Simulation summary

Q: What does rev-vdW-DF2 give for an adlayer of CH3C on Cu(111) (0.9 nm² cell) (remark: at best metastable in rev-vdW-DF2)?
A: The work function (10.0 per nm²) is 3.20 eV, the mean Bader charge per adsorbate (10.0 per nm²) is -0.41 e, the work function (11.1 per nm²) is 2.98 eV and the mean Bader charge per adsorbate (11.1 per nm²) is -0.41 e.

Task: estimate the PBEsol on rescaled r²SCAN geometries result for a free-standing 0.43 nm thick (0001) film of WC in P-6m2 (3 atomic layers, both faces W-terminated) (remark: this method missed its lab check on elements' work functions).
Answer: work function 4.93 eV

Task: estimate the rev-vdW-DF2 result for atomic I overlayer on the Hf-N co-terminated (100) face of HfN (A = 1.03 nm²) (remark: lies above a mixture of thinner and denser layers in rev-vdW-DF2; the program warned about an electronic state).
Answer: work function (6.8 per nm²) 5.00 eV and mean Bader charge per adsorbate (6.8 per nm²) -0.48 e

Q: What does r²SCAN+rVV10 give for single Co atom on freestanding 1T-TiS2 monolayer with two S vacancies at nearest sites on opposite faces (relaxed adsorbed position, 46 atoms per periodic cell of the sheet)?
A: The work function (on the atom's side) is 5.44 eV.

Q: What does r²SCAN+rVV10 give for initially unpassivated platinum (110) surface with chlorine adsorbed to an areal density of 18.4 atoms/nm² (cell area 0.87 nm²) (remark: a rebuilt layer, which a real surface needn't reach; its electronic state is in doubt; r2SCAN+rVV10's magnetism here may be an artefact; this method missed its lab check on level shifts)?
A: The work function is 5.19 eV and the change in work function from the unmodified surface is -0.15 eV.

Q: What does rev-vdW-DF2 give for atomic H overlayer on the Co-Si co-terminated (100) face of CoSi (A = 1.17 nm²)?
A: The work function (12.8 per nm²) is 4.77 eV, the mean Bader charge per adsorbate (12.8 per nm²) is -0.35 e, the work function (15.4 per nm²) is 4.63 eV, the mean Bader charge per adsorbate (15.4 per nm²) is -0.37 e, the work function (17.9 per nm²) is 4.51 eV and the mean Bader charge per adsorbate (17.9 per nm²) is -0.38 e.

Task: estimate the PBEsol on rescaled r²SCAN geometries result for an unsupported (110) film with a thickness of 1.12 nm, made of molybdenum in Im-3m (slab of 5 atomic layers, ordered N adlayer (7.1 atoms/nm²) on the top surface) (remark: this method missed its lab check on elements' work functions).
Answer: work function (mean of the top and bottom faces) 5.11 eV

Q: What does PBEsol on rescaled r²SCAN geometries give for a free-standing 1.1 nm thick (111) film of Rh in Fm-3m (5 atomic layers, with 8 O atoms/nm² adsorbed in an ordered layer on the top face) (remark: this method missed its lab check on elements' work functions)?
A: The work function (mean of the top and bottom faces) is 5.66 eV.